Simulation summary

atomic C adsorbed on Al/Cu-terminated η2-CuAl(001) (axes b < c < a) by rev-vdW-DF2 (remark: this method missed its lab check) => formation energy with CH4(g) and H2(g) as reference states 2.40 eV
adsorbed H atom on PtSi(011) (setting b < a < c) with Si termination and a precoverage of 3.8 CH2CHCH2 per nm², 1.58 nm² cell by rev-vdW-DF2 (remark: this method missed its lab check on clean surfaces) => E_f [reference species: H2(g)] -0.25 eV, weakening of adsorption relative to the clean surface (positive if weaker) 0.39 eV
CH2CH2OH on Ru(0001) with 1.3 DMBD nm⁻² preadsorbed, 1.59 nm² cell, dmbd: 2,3-dimethylbutadiene by r2SCAN+rVV10//rev-vdW-DF2 (remark: the same calculation in rev-vdW-DF2 missed its lab check on clean surfaces) => E_f [CH4(g)/H2O(g)/H2(g) reference] 1.45 eV
Ru/Si-terminated CsCl-type RuSi(110) precovered with 12.3 O per nm², with SiH2I adsorbed, 0.97 nm² cell by optB88-vdW//rev-vdW-DF2 (remark: the same calculation in rev-vdW-DF2 missed its lab check on clean surfaces; the surface itself rearranges; the layer rearranges into a lower form than its reference; an adsorbed state may be short-lived; the layer has a lower arrangement that the search missed; the search may have missed a lower arrangement of the layer; may include a further rebuilding of the surface) => E_f [SiH4(g)/HI(g)/H2(g) reference] -1.32 eV, weakening of adsorption relative to the clean surface (positive if weaker) 0.94 eV
H(ads) on Mo3Si(110) (Si termination, Mo precoverage 17.7 nm⁻²), 1.35 nm² cell by r2SCAN+rVV10//rev-vdW-DF2 (remark: the same calculation in rev-vdW-DF2 missed its lab check on clean surfaces) => E_f [reference species: H2(g)] -1.18 eV, weakening of adsorption relative to the clean surface (positive if weaker) -1.04 eV
SiH3 on Ir(111) + 2.5 Me-amd/nm² precoverage, 1.61 nm² cell, Me-amd: N,N'-dimethylacetamidinate by r2SCAN+rVV10//rev-vdW-DF2 (remark: the same calculation in rev-vdW-DF2 missed its lab check on clean surfaces; a bond is so stretched that an adsorbate may be little more than its pieces) => formation energy with SiH4(g) and H2(g) as reference states -2.29 eV
interstitial H near the interface of amorphous Al2O3 on monolayer MoS2, 0.4 Å into the monolayer MoS2 from interface 2, bonded to 1 O at charge +1, bonded to 1 Al at charge -1, Fermi level at the VBM of monolayer MoS2, against H2 molecules by HISS (remark: one site in one model; its depth differs with its charge; not checked against measurements) => ΔH_f (q = +1) -2.16 eV
Ni(CH3)Cl adsorbed on the Al-terminated NiAl(100) surface by optB88-vdW//rev-vdW-DF2 (remark: the same calculation in rev-vdW-DF2 missed its lab check) => ΔE_f [Ni(s), CH4(g), HCl(g), H2(g) reference] -2.45 eV
CH2CH2I adsorbed on Mo(110) precovered with 5.3 Br per nm², 1.12 nm² cell by RPBE//rev-vdW-DF2 (remark: the same calculation in rev-vdW-DF2 missed its lab check on clean surfaces; the layer rearranges into a higher form than its reference, and a lower one may exist; an adsorbed state may be short-lived) => E_f [CH4(g)/HI(g)/H2(g) reference] 2.70 eV, weakening of adsorption relative to the clean surface (positive if weaker) 0.81 eV
SiHCl2 adsorbed on Si-terminated MnP-type RhSi(011) (axes b < a < c) precovered with 12.6 Si per nm², 1.58 nm² cell by rev-vdW-DF2 (remark: this method missed its lab check on clean surfaces; the search may have missed a lower arrangement of the layer) => E_f [HCl(g)/SiH4(g)/H2(g) reference] -2.42 eV
interstitial F in a non-crystalline In-Ga-Zn mixed oxide (In:Ga:Zn = 4:1:1 by moles of metal), at a site where it rests at charge -1 as a fluoride ion, with F bonded to In at 2.15 Å, In at 2.16 Å, Zn at 2.48 Å, Fermi level at the conduction band minimum, against ½F2 by hybrid DFT (HSE06) (remark: a learned potential made the glass; not checked against measurements; one site in one model; includes a lasting rearrangement of the glass) => charged-state formation energy (q = -1) -3.11 eV
an In vacancy near the interface of HfO2 on In-terminated InAs(001), 6.7 Å into the InAs from interface 2, the lower cation-terminated (001) face of InAs against HfO2, at a site bonded to 4 As, Fermi level at the VBM of InAs, against tetragonal In by HISS (remark: one site in one model; the defect moves or rebonds away from this site; a hybrid's energy for a metal is a doubtful reference; not checked against measurements) => ΔH_f (q = +3) 2.32 eV, ΔH_f (q = +2) 3.04 eV, ΔH_f (q = +1) 3.00 eV, ΔH_f (q = 0) 4.04 eV